Calculated properties

Q: What does PBEsol on r2SCAN geometries give for Mg on Pd's site in amorphous Pd80Si20 (mean over sites) (remark: not checked against measurements; a learned potential made the glass; only 1 site gave a value; sites were chosen for an easy hop of the host's atom)?
A: The migration barrier into a neighboring Pd vacancy is 0.24 eV.